RhCu<sub>8</sub> (I4/mmm, #139) by r2SCAN -> r2SCAN electron-phonon resistivity at 300 K in the lowest-resistivity direction, including any SOC correction 4.42 μΩ-cm
ordered CaTe<sub>0.5</sub>S<sub>0.5</sub> (R3m, #160) by r²SCAN+rVV10 -> bulk modulus K 33 GPa